Relaxed structures from a DFT study of interstitial Zn at the Ga core of the perfect 60° dislocation in GaAs (F-43m)

They can include metastable forms and reference structures, such as a clean host or a free molecule. Learned potentials proposed many of the starting structures, and made any amorphous part.

The defect in the dipole's cell (As288Ga288Zn, charge -1, net moment 1 μB), relaxed in r2SCAN:
577
Lattice="18.9511 -19.7375 -0.8986 22.6495 19.7375 0.508 0 0 16.0337" pbc="T T T"
As 24.81 -0.423 -0.187
As 23.015 -3.704 0.023
Ga 18.332 -2.882 0.005
Ga 25.322 -2.859 0.032
Ga 23.178 -6.167 0.148
As 16.097 -3.758 0.089
As 20.655 -16.856 0.203
Ga 23.031 -16.022 0.203
As 23.192 -13.555 0.235
As 25.608 -10.269 0.235
Ga 20.925 -9.452 0.224
As 20.872 -6.991 0.167
As 27.96 -6.908 0.215
Ga 16.264 -6.199 0.225
As 30.347 -3.411 0.196
Ga 16.128 -16.038 0.26
As 16.276 -13.585 0.322
Ga 25.555 -12.76 0.254
Ga 18.578 -12.742 0.263
As 18.621 -10.287 0.266
Ga 27.954 -9.427 0.276
Ga 30.303 -5.967 0.279
Ga 14.064 -9.487 0.385
As 14.009 -7.065 0.389
Ga 11.646 -3.024 0.415
As 11.14 -0.65 0.387
As 11.782 -10.296 0.51
Ga 32.919 -2.742 0.459
Ga 9.473 -6.374 0.62
As 40.467 -0.439 0.639
As 33.654 -0.349 0.593
Ga 36.024 0.428 0.638
As 7.16 -7.051 0.725
As 9.472 -3.991 0.743
As 36.472 2.863 0.825
Ga 5.175 -2.855 0.873
Ga 30.361 0.832 0.886
Ga 1.226 0.443 1.035
Ga 32.102 3.972 0.997
Ga 34.437 7.034 0.957
As 5.719 -0.439 1.069
Ga 8.141 0.33 1.066
As 8.825 2.745 1.139
As 32.122 6.362 1.057
As 29.847 3.195 1.239
Ga 29.81 10.277 1.168
Ga 11.357 3.454 1.271
As 11.314 6.007 1.256
Ga 13.649 6.93 1.335
Ga 27.546 7.092 1.274
As 13.655 9.452 1.282
As 27.512 9.51 1.275
As 16.067 12.758 1.346
Ga 25.331 13.593 1.342
Ga 25.446 3.736 1.445
As 18.401 6.152 1.418
As 25.304 6.186 1.374
Ga 20.709 6.981 1.417
As 20.668 9.443 1.382
Ga 16.002 10.272 1.35
Ga 22.972 10.28 1.359
As 23.028 12.738 1.379
Ga 18.428 13.553 1.389
As 18.639 16.015 1.439
As 25.508 16.044 1.416
As 16.248 2.835 1.473
As 23.203 2.864 1.532
Ga 18.551 3.686 1.508
Ga 21.012 16.864 1.453
As 14.443 -0.546 1.551
Ga 16.67 0.385 1.679
As 21.344 -0.443 1.768
Ga 23.596 0.423 1.766
As 28.267 -0.324 1.859
As 19.513 -3.721 2.031
Ga 21.788 -2.883 1.996
As 26.601 -3.645 2.081
Ga 14.93 -2.933 2.075
Ga 28.942 -2.739 2.127
As 17.212 -16.883 2.249
Ga 19.543 -16.022 2.216
Ga 22.04 -12.732 2.24
As 22.092 -10.267 2.23
Ga 24.422 -9.448 2.228
As 17.415 -7.021 2.229
As 24.387 -6.973 2.167
Ga 19.692 -6.176 2.163
Ga 26.714 -6.124 2.196
As 19.711 -13.564 2.259
Ga 15.166 -12.746 2.34
As 29.118 -10.309 2.3
Ga 17.475 -9.468 2.276
As 31.474 -6.869 2.315
As 15.191 -10.309 2.373
Ga 12.867 -6.273 2.411
Ga 33.858 -6.117 2.443
As 12.749 -3.859 2.398
Ga 10.633 -9.531 2.538
As 34.035 -3.638 2.481
Ga 36.475 -2.863 2.547
As 10.611 -7.131 2.596
As 37.048 -0.443 2.645
Ga 32.62 0.694 2.554
Ga 39.403 0.416 2.653
Ga 6.074 -6.208 2.755
Ga 8.464 -3.096 2.789
Ga 35.427 3.753 2.849
As 6.162 -3.776 2.852
As 35.525 6.184 2.936
As 2.289 -0.413 3.038
As 33.124 3.055 2.958
As 9.055 -0.728 3.092
Ga 4.662 0.438 3.072
As 5.211 2.867 3.104
Ga 7.657 3.623 3.138
Ga 30.976 7.103 3.093
As 30.959 9.508 3.148
As 7.761 6.116 3.164
Ga 10.139 6.898 3.239
Zn 30.305 0.219 3.322
As 12.667 2.706 3.314
Ga 28.747 3.91 3.285
As 28.692 6.321 3.261
Ga 12.486 10.335 3.264
Ga 26.387 10.315 3.295
As 26.423 12.749 3.332
Ga 13.147 0.234 3.434
Ga 14.986 3.638 3.434
As 14.876 6.125 3.363
As 21.876 6.159 3.429
Ga 17.205 6.967 3.408
Ga 24.157 7.005 3.381
As 17.179 9.444 3.365
As 24.109 9.456 3.357
Ga 19.509 10.262 3.385
As 19.574 12.728 3.393
Ga 21.903 13.564 3.393
Ga 24.441 16.892 3.436
As 19.758 2.857 3.539
As 26.578 2.909 3.466
Ga 22.033 3.702 3.52
As 22.107 16.022 3.451
As 17.889 -0.449 3.732
Ga 20.147 0.409 3.733
As 24.771 -0.435 3.814
Ga 26.992 0.483 3.806
As 23.005 -3.713 4.031
Ga 18.331 -2.884 4.014
Ga 25.308 -2.865 4.041
As 16.096 -3.76 4.097
As 20.653 -16.857 4.212
Ga 23.03 -16.022 4.212
As 23.191 -13.555 4.244
As 25.608 -10.269 4.243
Ga 20.922 -9.456 4.232
As 20.867 -6.996 4.175
As 27.959 -6.906 4.223
Ga 16.261 -6.202 4.233
Ga 23.173 -6.174 4.156
As 30.346 -3.388 4.204
Ga 16.114 -16.041 4.262
As 16.272 -13.588 4.329
Ga 25.555 -12.76 4.262
Ga 18.574 -12.745 4.27
As 18.618 -10.29 4.275
Ga 27.954 -9.425 4.284
Ga 30.3 -5.953 4.288
Ga 14.06 -9.494 4.392
As 14.007 -7.07 4.397
Ga 11.646 -3.025 4.423
As 11.141 -0.65 4.395
As 11.777 -10.306 4.517
Ga 32.927 -2.689 4.471
Ga 9.473 -6.375 4.628
As 33.588 -0.283 4.605
Ga 35.968 0.423 4.646
As 7.161 -7.054 4.734
As 40.459 -0.438 4.657
As 9.472 -3.991 4.751
As 36.459 2.856 4.828
Ga 5.176 -2.856 4.882
Ga 1.22 0.444 5.048
Ga 32.095 3.935 5.019
Ga 34.428 7.021 4.963
As 5.721 -0.44 5.078
Ga 8.144 0.33 5.074
As 8.826 2.745 5.148
As 32.116 6.331 5.066
Ga 29.81 10.275 5.176
As 29.86 3.102 5.25
Ga 11.358 3.454 5.279
As 11.315 6.007 5.264
Ga 13.65 6.93 5.342
Ga 27.551 7.087 5.281
As 13.655 9.452 5.288
As 27.514 9.505 5.284
As 18.402 6.151 5.427
As 25.304 6.188 5.385
Ga 20.709 6.98 5.428
As 20.668 9.442 5.391
Ga 16.002 10.275 5.358
Ga 22.973 10.28 5.368
As 23.029 12.737 5.388
As 16.066 12.762 5.354
Ga 18.427 13.557 5.399
Ga 25.332 13.591 5.353
As 25.509 16.043 5.425
As 16.248 2.834 5.483
As 23.195 2.861 5.545
Ga 18.551 3.685 5.518
Ga 25.433 3.74 5.456
As 18.633 16.019 5.452
Ga 21.007 16.865 5.464
As 14.443 -0.547 5.561
Ga 16.67 0.385 5.689
Ga 30.302 0.738 5.711
As 21.341 -0.444 5.784
Ga 23.593 0.419 5.782
As 28.182 -0.345 5.884
As 19.512 -3.722 6.04
Ga 21.787 -2.884 6.006
As 26.59 -3.659 6.085
Ga 14.93 -2.934 6.084
Ga 28.924 -2.731 6.131
Ga 19.535 -16.024 6.223
Ga 22.036 -12.735 6.248
As 22.089 -10.27 6.239
Ga 24.418 -9.453 6.237
As 17.414 -7.021 6.238
As 24.381 -6.98 6.176
Ga 19.691 -6.176 6.172
Ga 26.706 -6.132 6.202
As 17.2 -16.883 6.254
As 19.707 -13.566 6.267
Ga 15.168 -12.744 6.348
As 29.118 -10.31 6.307
Ga 17.475 -9.468 6.284
As 31.476 -6.872 6.317
As 15.192 -10.307 6.381
Ga 12.867 -6.275 6.419
Ga 33.856 -6.11 6.449
As 12.749 -3.861 6.406
Ga 10.633 -9.534 6.545
As 34.027 -3.627 6.488
As 10.611 -7.133 6.604
Ga 36.465 -2.86 6.56
As 37.009 -0.436 6.657
Ga 39.379 0.418 6.666
Ga 32.525 0.678 6.653
Ga 6.074 -6.21 6.763
Ga 8.465 -3.097 6.798
As 6.163 -3.778 6.861
Ga 35.433 3.761 6.852
As 35.528 6.19 6.943
As 2.293 -0.413 7.044
As 33.148 3.037 6.974
As 9.055 -0.729 7.101
Ga 4.665 0.439 7.079
As 5.212 2.867 7.112
Ga 7.657 3.624 7.146
Ga 30.983 7.097 7.099
As 7.761 6.117 7.172
Ga 10.14 6.898 7.247
As 30.96 9.503 7.155
As 12.666 2.705 7.322
Ga 28.747 3.905 7.252
As 28.698 6.315 7.269
Ga 12.486 10.333 7.27
Ga 26.391 10.306 7.306
As 26.425 12.743 7.342
Ga 13.146 0.233 7.442
Ga 14.985 3.638 7.442
As 14.875 6.125 7.371
As 21.877 6.159 7.44
Ga 17.204 6.966 7.415
Ga 24.157 7.005 7.391
As 17.178 9.442 7.371
As 24.109 9.456 7.367
Ga 19.508 10.262 7.392
As 19.574 12.727 7.401
Ga 21.903 13.563 7.4
Ga 24.441 16.894 7.442
As 26.576 2.921 7.477
Ga 22.034 3.702 7.533
As 22.108 16.021 7.458
As 19.759 2.857 7.551
As 17.889 -0.448 7.744
Ga 20.147 0.409 7.747
As 24.778 -0.432 7.838
Ga 26.992 0.505 7.812
As 23.007 -3.711 8.041
Ga 18.331 -2.883 8.023
Ga 25.311 -2.865 8.047
As 16.096 -3.76 8.107
As 20.652 -16.856 8.218
Ga 23.03 -16.023 8.219
Ga 20.922 -9.455 8.241
As 20.868 -6.995 8.184
As 27.957 -6.913 8.228
Ga 16.262 -6.201 8.242
Ga 23.174 -6.173 8.164
As 30.334 -3.421 8.2
Ga 16.114 -16.043 8.272
As 16.27 -13.588 8.337
As 23.19 -13.556 8.252
Ga 25.554 -12.762 8.27
Ga 18.573 -12.745 8.279
As 18.618 -10.29 8.283
As 25.606 -10.271 8.251
Ga 27.952 -9.43 8.292
Ga 30.299 -5.972 8.291
Ga 14.062 -9.491 8.4
As 14.008 -7.068 8.406
Ga 11.647 -3.026 8.431
As 11.141 -0.652 8.404
As 11.78 -10.301 8.526
Ga 32.888 -2.726 8.484
Ga 9.473 -6.377 8.636
As 33.517 -0.31 8.642
As 7.161 -7.057 8.742
As 40.462 -0.44 8.656
Ga 35.926 0.434 8.659
As 9.472 -3.993 8.759
As 36.453 2.861 8.838
Ga 5.177 -2.855 8.889
Ga 32.13 3.945 9.016
Ga 34.434 7.028 8.971
As 5.723 -0.439 9.085
Ga 8.144 0.33 9.082
Ga 1.223 0.444 9.052
As 32.124 6.339 9.076
As 8.826 2.745 9.156
As 29.884 3.13 9.238
Ga 29.811 10.271 9.183
Ga 11.357 3.454 9.287
As 11.314 6.006 9.272
Ga 13.649 6.929 9.35
Ga 27.56 7.068 9.296
As 13.655 9.451 9.295
As 27.518 9.492 9.295
As 18.4 6.151 9.435
As 25.306 6.19 9.397
Ga 20.707 6.981 9.435
As 20.666 9.442 9.398
Ga 16.002 10.273 9.364
Ga 22.971 10.281 9.376
As 23.029 12.738 9.396
As 16.067 12.759 9.356
Ga 18.428 13.554 9.406
Ga 25.331 13.595 9.357
As 25.509 16.045 9.431
As 16.247 2.835 9.492
Ga 18.549 3.685 9.527
Ga 25.442 3.744 9.474
As 18.636 16.016 9.456
Ga 21.009 16.863 9.471
As 14.442 -0.547 9.57
As 23.204 2.862 9.558
Ga 16.668 0.385 9.698
As 21.345 -0.442 9.798
As 28.267 -0.354 9.832
Ga 23.598 0.421 9.799
As 19.514 -3.72 10.05
Ga 21.789 -2.882 10.016
Ga 30.281 0.89 10.037
As 26.602 -3.651 10.093
Ga 14.93 -2.934 10.093
Ga 28.952 -2.762 10.143
Ga 19.539 -16.022 10.23
As 22.091 -10.268 10.247
Ga 24.421 -9.45 10.245
As 17.416 -7.019 10.246
As 24.386 -6.975 10.184
Ga 19.693 -6.174 10.18
Ga 26.714 -6.129 10.209
As 17.205 -16.882 10.261
As 19.709 -13.564 10.275
Ga 22.038 -12.733 10.256
As 29.117 -10.312 10.315
Ga 17.477 -9.465 10.293
As 31.475 -6.88 10.324
Ga 15.172 -12.739 10.358
As 15.194 -10.303 10.39
Ga 12.867 -6.274 10.428
As 12.749 -3.86 10.415
Ga 33.858 -6.127 10.454
As 34.03 -3.649 10.486
Ga 10.634 -9.532 10.554
As 10.611 -7.132 10.613
Ga 36.467 -2.867 10.563
As 37.018 -0.441 10.642
Ga 39.388 0.418 10.661
Ga 32.593 0.704 10.706
Ga 6.074 -6.208 10.768
Ga 8.465 -3.096 10.806
As 6.163 -3.776 10.868
Ga 35.448 3.774 10.867
As 2.294 -0.413 11.05
As 33.161 3.066 10.995
As 35.532 6.199 10.955
As 9.055 -0.728 11.109
Ga 4.666 0.438 11.086
As 5.211 2.867 11.12
Ga 30.989 7.099 11.11
Ga 7.657 3.623 11.154
As 7.761 6.115 11.181
As 30.961 9.504 11.164
As 12.665 2.706 11.331
Ga 28.785 3.874 11.298
As 28.714 6.293 11.285
Ga 10.139 6.896 11.255
Ga 12.486 10.328 11.278
Ga 26.387 10.318 11.303
As 26.423 12.751 11.345
As 14.874 6.125 11.379
As 21.875 6.161 11.447
Ga 17.203 6.966 11.423
Ga 24.154 7.009 11.399
As 17.178 9.443 11.379
As 24.108 9.459 11.374
Ga 19.508 10.261 11.401
As 19.575 12.726 11.408
Ga 21.903 13.563 11.408
Ga 13.145 0.234 11.451
As 26.6 2.911 11.482
Ga 14.984 3.638 11.451
Ga 22.035 3.704 11.541
As 22.109 16.021 11.465
Ga 24.442 16.893 11.45
As 19.759 2.858 11.559
As 17.888 -0.447 11.752
As 24.831 -0.426 11.835
Ga 20.145 0.41 11.756
Ga 27.064 0.496 11.8
As 23.014 -3.706 12.048
Ga 18.331 -2.882 12.032
As 16.097 -3.759 12.115
Ga 25.322 -2.864 12.057
As 20.653 -16.856 12.226
Ga 23.031 -16.022 12.228
Ga 20.925 -9.452 12.249
As 20.871 -6.992 12.192
As 27.958 -6.912 12.238
Ga 23.178 -6.169 12.172
As 30.342 -3.428 12.219
Ga 16.125 -16.039 12.281
As 16.275 -13.585 12.346
As 23.191 -13.556 12.26
Ga 25.554 -12.761 12.279
Ga 18.578 -12.743 12.287
As 18.621 -10.287 12.291
As 25.607 -10.27 12.26
Ga 27.953 -9.43 12.301
Ga 16.263 -6.2 12.251
Ga 30.302 -5.979 12.3
Ga 14.062 -9.491 12.41
As 14.008 -7.067 12.415
Ga 11.647 -3.024 12.44
As 11.14 -0.65 12.412
As 11.779 -10.302 12.535
Ga 32.9 -2.76 12.484
Ga 9.474 -6.374 12.644
As 33.603 -0.359 12.621
As 7.161 -7.05 12.748
As 40.465 -0.439 12.656
Ga 35.99 0.433 12.66
As 9.472 -3.99 12.768
As 36.467 2.865 12.848
Ga 5.177 -2.855 12.898
Ga 32.11 3.941 13.04
Ga 34.432 7.027 12.983
As 5.721 -0.439 13.094
Ga 8.143 0.33 13.091
Ga 1.225 0.444 13.056
As 32.121 6.337 13.09
As 8.825 2.745 13.164
Ga 29.81 10.279 13.189
As 29.895 3.064 13.307
Ga 11.357 3.454 13.296
As 11.314 6.006 13.281
Ga 27.548 7.097 13.279
As 13.654 9.45 13.305
As 27.512 9.513 13.289
As 18.4 6.153 13.444
As 25.307 6.189 13.396
Ga 13.649 6.929 13.359
Ga 20.707 6.982 13.444
As 20.667 9.443 13.407
Ga 16.002 10.27 13.373
Ga 22.972 10.281 13.384
As 23.029 12.738 13.405
As 16.067 12.754 13.366
Ga 18.428 13.552 13.413
Ga 25.331 13.593 13.367
As 25.51 16.044 13.44
As 16.247 2.836 13.5
Ga 18.549 3.687 13.534
Ga 25.451 3.74 13.478
As 18.637 16.015 13.46
Ga 21.011 16.863 13.477
As 14.441 -0.545 13.577
As 23.21 2.863 13.559
Ga 16.666 0.386 13.706
As 21.36 -0.438 13.796
Ga 23.619 0.423 13.791
As 28.294 -0.357 13.853
Ga 21.793 -2.88 14.023
As 19.517 -3.717 14.057
As 26.603 -3.653 14.104
Ga 14.931 -2.932 14.101
Ga 19.543 -16.021 14.24
As 24.386 -6.975 14.193
Ga 19.695 -6.172 14.188
Ga 26.713 -6.13 14.22
Ga 28.951 -2.76 14.158
As 17.211 -16.881 14.272
As 19.711 -13.563 14.284
Ga 22.04 -12.732 14.265
As 22.092 -10.267 14.256
As 29.117 -10.311 14.325
Ga 17.48 -9.463 14.301
Ga 24.421 -9.449 14.254
As 17.418 -7.016 14.255
As 31.475 -6.878 14.338
Ga 30.322 0.831 14.275
Ga 15.178 -12.736 14.366
As 15.197 -10.301 14.398
Ga 12.869 -6.27 14.437
As 12.75 -3.858 14.424
Ga 33.86 -6.13 14.465
As 34.037 -3.652 14.498
Ga 10.637 -9.525 14.562
As 10.613 -7.126 14.622
Ga 36.476 -2.869 14.57
Ga 32.718 0.686 14.649
As 37.047 -0.446 14.652
Ga 39.407 0.418 14.669
Ga 6.074 -6.209 14.779
Ga 8.464 -3.096 14.815
As 6.162 -3.776 14.877
Ga 35.46 3.779 14.88
As 33.174 3.069 15.001
As 35.538 6.203 14.964
As 9.054 -0.728 15.118
As 2.292 -0.413 15.058
Ga 4.664 0.438 15.095
As 5.211 2.867 15.129
Ga 30.983 7.12 15.113
Ga 7.657 3.623 15.163
As 7.761 6.116 15.189
As 30.962 9.522 15.171
As 12.665 2.706 15.339
Ga 28.771 3.977 15.272
As 28.69 6.369 15.274
Ga 10.139 6.897 15.264
Ga 12.486 10.329 15.289
Ga 26.389 10.312 15.315
As 14.874 6.126 15.388
Ga 17.203 6.967 15.433
Ga 24.158 7.005 15.404
As 17.178 9.443 15.389
As 24.109 9.456 15.382
Ga 19.508 10.262 15.41
As 19.574 12.727 15.417
As 26.424 12.747 15.355
Ga 21.903 13.564 15.417
Ga 13.145 0.234 15.46
As 26.613 2.932 15.485
Ga 14.984 3.639 15.459
Ga 22.036 3.702 15.544
As 21.878 6.16 15.453
As 22.108 16.022 15.473
Ga 24.442 16.893 15.459
As 19.76 2.858 15.564
As 17.891 -0.447 15.755
Ga 20.15 0.411 15.755
Ga 27.034 0.504 15.775
